* 4H-SiC (P63mc), Ga on Si's site next to Sc on Si's site, in its lowest form at each charge: HSEsol (remark: not checked against measurements) lowest principal value of the elastic dipole (positive if it expands the crystal) (charge -1, Fermi level at the valence band top) 15.4 eV, middle principal value of the elastic dipole (positive if it expands the crystal) (charge -1, Fermi level at the valence band top) 20.8 eV, highest principal value of the elastic dipole (positive if it expands the crystal) (charge -1, Fermi level at the valence band top) 21.6 eV
* zinc-blende gallium(III) arsenide, Te substituting for As next to Zn substituting for Ga, lowest-energy configuration for each charge state: DD-r²SCAN lowest principal value of the elastic dipole (positive if it expands the crystal) (charge 0) 4.6 eV, middle principal value of the elastic dipole (positive if it expands the crystal) (charge 0) 5.5 eV, highest principal value of the elastic dipole (positive if it expands the crystal) (charge 0) 5.5 eV
* β-gallia, Ca substituting for Ga next to Mg substituting for Ga, lowest-energy configuration for each charge state: r2SCAN (remark: not checked against measurements) lowest principal value of the elastic dipole (positive if it expands the crystal) (charge 0) 6.2 eV, middle principal value of the elastic dipole (positive if it expands the crystal) (charge 0) 20.9 eV, highest principal value of the elastic dipole (positive if it expands the crystal) (charge 0) 24.6 eV
* cubic yttrium(III) oxide, N substituting for O next to an O monovacancy, ground-state configuration along the migration path: PBEsol (remark: a rival form or path lies close; not checked against measurements) lowest principal value of the elastic dipole (positive if it expands the crystal) (charge -1, Fermi level at the valence band top) 2.8 eV, middle principal value of the elastic dipole (positive if it expands the crystal) (charge -1, Fermi level at the valence band top) 4.2 eV, highest principal value of the elastic dipole (positive if it expands the crystal) (charge -1, Fermi level at the valence band top) 6.8 eV
* alpha-aluminium oxide (R-3c, No. 167), Hf substituting for Al next to Si substituting for Al, lowest-energy configuration for each charge state: r2SCAN (remark: the pair may not be bound; not checked against measurements) lowest principal value of the elastic dipole (positive if it expands the crystal) (charge +2, Fermi level at the valence band top) 7.6 eV, middle principal value of the elastic dipole (positive if it expands the crystal) (charge +2, Fermi level at the valence band top) 10.4 eV, highest principal value of the elastic dipole (positive if it expands the crystal) (charge +2, Fermi level at the valence band top) 23.1 eV
* monoclinic hafnium dioxide, Mg substituting for Hf next to Y substituting for Hf, lowest-energy configuration for each charge state: DD-r²SCAN (remark: the supercell may bias an open shell's anisotropy; not checked against measurements) lowest principal value of the elastic dipole (positive if it expands the crystal) (charge 0) 4.0 eV, middle principal value of the elastic dipole (positive if it expands the crystal) (charge 0) 8.2 eV, highest principal value of the elastic dipole (positive if it expands the crystal) (charge 0) 15.2 eV
* low quartz (silicon dioxide), Ge substituting for Si next to an interstitial Li atom, lowest-energy configuration for each charge state: DD-r²SCAN (remark: not checked against measurements) lowest principal value of the elastic dipole (positive if it expands the crystal) (charge +1, Fermi level at the valence band top) -0.2 eV, middle principal value of the elastic dipole (positive if it expands the crystal) (charge +1, Fermi level at the valence band top) 1.2 eV, highest principal value of the elastic dipole (positive if it expands the crystal) (charge +1, Fermi level at the valence band top) 3.2 eV
* A-type lanthanum(III) oxide, Al substituting for La next to Ge substituting for La, lowest-energy configuration for each charge state: r2SCAN (remark: depends on the cell's size; not checked against measurements) lowest principal value of the elastic dipole (positive if it expands the crystal) (charge -3, Fermi level at the valence band top) 0.8 eV, middle principal value of the elastic dipole (positive if it expands the crystal) (charge -3, Fermi level at the valence band top) 11.5 eV, highest principal value of the elastic dipole (positive if it expands the crystal) (charge -3, Fermi level at the valence band top) 12.6 eV
* zinc-blende ZnS (F-43m, No. 216), Ag substituting for Zn, lowest-energy configuration for each charge state: r2SCAN (remark: not checked against measurements) lowest principal value of the elastic dipole (positive if it expands the crystal) (charge 0) 0.9 eV, middle principal value of the elastic dipole (positive if it expands the crystal) (charge 0) 4.2 eV, highest principal value of the elastic dipole (positive if it expands the crystal) (charge 0) 4.2 eV
* hexagonal gallium(III) nitride, Mg substituting for Ga next to Zn substituting for Ga, lowest-energy configuration for each charge state: DD-r²SCAN (remark: the pair may not be bound; not checked against measurements) lowest principal value of the elastic dipole (positive if it expands the crystal) (charge -2, Fermi level at the valence band top) 5.9 eV, middle principal value of the elastic dipole (positive if it expands the crystal) (charge -2, Fermi level at the valence band top) 6.1 eV, highest principal value of the elastic dipole (positive if it expands the crystal) (charge -2, Fermi level at the valence band top) 10.1 eV
* diamond-cubic Ge (Fd-3m), S on Ge's site next to a vacancy of Ge, in its lowest form at each charge: r2SCAN lowest principal value of the elastic dipole (positive if it expands the crystal) (charge -1, Fermi level at the valence band top) -14.5 eV, middle principal value of the elastic dipole (positive if it expands the crystal) (charge -1, Fermi level at the valence band top) -6.2 eV, highest principal value of the elastic dipole (positive if it expands the crystal) (charge -1, Fermi level at the valence band top) -1.4 eV
* C-type scandium(III) oxide, Zr substituting for Sc next to Zr substituting for Sc, lowest-energy configuration for each charge state: HSE06 (remark: not checked against measurements) lowest principal value of the elastic dipole (positive if it expands the crystal) (charge 0) 4.9 eV, middle principal value of the elastic dipole (positive if it expands the crystal) (charge 0) 6.3 eV, highest principal value of the elastic dipole (positive if it expands the crystal) (charge 0) 8.8 eV